Calculated properties

formula & space group & theory & ρ(300 K) [uOhm cm] \\
\hline
Hf2V3Co & R-3m, rhombohedral & PBEsol & 41.7 \\